Within r2SCAN, monoclinic Cs4AuI2Cl (space group P2/m) is found to have a mean atomic volume of 51.8 Å³ per atom.
PdPt2Sb2 (space group R-3m) was studied in HSE06, where its mean atomic volume equals 19.7 Å³ per atom.